Calculated properties

According to r2SCAN meta-GGA, hexagonal CuNi6Fe [P-6m2, No. 187] has a first-neighbor distance r(Ni–Ni) of 2.45 Å, a minimum Ni–Cu interatomic distance of 2.48 Å and a minimum Fe–Ni interatomic distance of 2.49 Å.